Computed values

Compound, Symmetry, Case, Method, "Bulk resistivity × MFP, basal plane [10⁻¹⁶ Ω m²]", c-axis resistivity scaling figure of merit (ρ0λ) [10⁻¹⁶ Ω m²]
LaNiSi2, R3m, on the lattice of SrNiSi2, DFT-PBEsol, 15.73, 23.83
SrN₂, No. 139, -, GAM, 16.13, 7.690
LaPtPdIn, No. 160, -, DFT-r2SCAN, 10.72, 22.81
Sc₂AuAl, No. 123, -, DFT-r2SCAN, 17.82, 10.82